PBEsol gives a single W adatom on the Mo_0.75Mn_0.25 top layer of Mo(110) (remark: the added element's arrangement is assumed) a nearest-neighbour distance to Mn at the preferred adsorption site of 2.21 Å, an adatom height at the lowest-energy site, relative to the outermost atom of the clean surface of 1.51 Å, a QTAIM (Bader) charge at the minimum-energy site of -0.13 e and a magnitude of the adatom's Hirshfeld magnetic moment (spin only) at the lowest-energy site of 0.01 μ_B.